First-principles data

SrBa2Sb2(100) surface (P2_1/c) (terminated by Ba over Sb, from the bulk band edges) was studied in HSE06, where its conduction band minimum below the vacuum level equals 1.90 eV.